Simulation summary

amorphous phase of In-Ga-Zn-O with 2:2:1 cation stoichiometry, O atom (bonded to 1 In and 2 Ga; 2.68 Å from the defect) at interstitial H (charge -1; as a hydroxyl; nearest metals Zn at 2.4 Å, In at 2.7 Å, In at 2.8 Å, Ga at 2.9 Å and In at 3.1 Å) by DFT-r2SCAN (remark: such values missed their lab check; a learned potential made the glass; metals trap two of the electrons, and in HSE06 such forms are almost never as stable as charge +1) -> ¹⁷O quadrupole coupling C_Q (eQV_zz/h) -4.64 MHz, asymmetry parameter η of the electric field gradient tensor 0.39
amorphous SiO2 with 4.1 OH per nm², reaction O-H* + SiH3(NiPr2) → O-SiH3* + HNiPr2 (SiH3(NiPr2) = (diisopropylamino)silane), 1.45 nm² cell, gas at 10 Pa by transition-state theory on ωB97M-V//r2SCAN+rVV10 (remark: r2SCAN+rVV10 missed its lab check on sticking probabilities; one patch of a glass that a learned potential made; the reference surface relaxed to a lower form; the slab has a lower form) -> log10 of the net rate per site in s⁻¹ at 150 °C, for this reaction in the absence of competing ones 4.3, log10 of the net rate per site in s⁻¹ at 250 °C, for this reaction in the absence of competing ones 4.0, log10 of the net rate per site in s⁻¹ at 350 °C, for this reaction in the absence of competing ones 3.1, log10 of the net rate per site in s⁻¹ at 450 °C, for this reaction in the absence of competing ones 2.3
CsCl-type RuAl, Cd substitutional on Al (CdAl) by RPBE (remark: not checked against measurements) -> V_rel 6.9 Å³, rate of change of formation energy with (001) in-plane biaxial tensile strain -89 meV/%, slope of defect formation energy vs. axial tensile strain, uniaxial stress in the [100] direction -30 meV/%
an O vacancy near the interface of SiO2 on the polar faces of GaN, 0.7 Å into the amorphous SiO2 from interface 1, the Ga face, (0001), of GaN against SiO2, at a site bonded to 2 Ga + 1 Si by DFT-HSE06 (remark: one site in one model) -> total spin magnetic moment (q = +1) 1 Bohr magnetons, shortest Si-Ga distance across the vacancy in charge state +1 2.98 Å, highest Hirshfeld atomic spin density, on Si, q = +1 0.28 Bohr magnetons